First-principles data

Ag₃Cu₇ (space group P4/mmm), (110) facet, t_film = 8.0 Å; r2SCAN+rVV10 (remark: doubtful); work function 4.7 eV